We ran r2SCAN ΔSCF on r2SCAN+rVV10 geometries on a surface Ru atom (bonded to 6 Al and 4 Ru, and to O and C of the adsorbate; 0.1 Å above the adsorbate-free surface's top heavy atom; one of 2 alike) beside reacted Cr(CO)6 (split into C5CrO5 (on Al and Ru) and CO (on Al and Ru)) on pristine RuAl (110) facet (coverage 1.00 per nm²) (remark: its lab check passed, but had no case like this; other products may be lower) and found that its core-level Ru 3d5/2 binding-energy shift (relative to the substrate's own line) is 0.23 eV, its initial-state part of the Ru 3d5/2 shift (relative to the substrate's own line) is 0.32 eV and its final-state (screening) part of the Ru 3d5/2 shift (relative to the substrate's own line) is -0.09 eV.